Computed values

With DFT (PBE), we obtain for Ta₂Nb₂CN₃ (space group Cmm2, #35) a mean nearest-neighbour (NN) distance of carbon for a coordination number of 6 of 2.238 Å. Calculations on Ta₄Nb₄C₇P (space group Imm2, #44) with DFT (PBE) yield a mean nearest-neighbour (NN) distance of carbon for a coordination number of 6 of 2.299 Å. Calculations on Hf₂ZrC₃ (space group C2/m, #12) with r2SCAN meta-GGA yield a mean nearest-neighbour (NN) distance of carbon for a coordination number of 6 of 2.330 Å. With DFT (PBE), we obtain for Hf₂Nb₄B₄C (space group C2, #5) a mean nearest-neighbour (NN) distance of carbon for a coordination number of 6 of 2.259 Å and a mean nearest-neighbour (NN) distance of boron for a coordination number of 6 of 2.316 Å. With DFT (PBEsol), we obtain for Ti₃CN₂ (space group Immm, #71) a mean nearest-neighbour (NN) distance of carbon for a coordination number of 6 of 2.110 Å. With r2SCAN meta-GGA, we obtain for Ta3Nb4VC8 (space group Cm) a mean nearest-neighbour (NN) distance of carbon for a coordination number of 6 of 2.254 Å.